r²SCAN+D3(BJ) run on orthorhombic MgZn4SeTe4 [#44] finished: total (electronic + ionic) dielectric constant = 9.6
PET-MAD-S 1.6 (machine-learned potential) run on Al7P2As3Sb2 [R3m] finished: stiffness matrix element C44 = 33.87 GPa, νH = 0.260, empirically predicted hardness HV = 5.586 GPa, longitudinal sound speed in the polycrystalline material = 5.660 km/s, isotropic aggregate VS = 3.225 km/s, θD^el = 370.1 K
DFT-PBEsol run on rhombohedral MgHg3S3Se [#160] finished: lowest ω_opt(Γ) (< 0 if imaginary) = 20.37 cm-1, lattice thermal conductivity at 300 K, averaged over x, y and z = 1.336 W/mK, κL (⊥ c, 300 K) = 1.747 W/mK, orientation-averaged phonon thermal conductivity at 300 K for isotopically pure material = 1.354 W/mK
SevenNet-0 (machine-learned potential) run on Y4InZn [P4/mmm] (remark: without LO-TO splitting) finished: ω_max(Γ) = 130 cm-1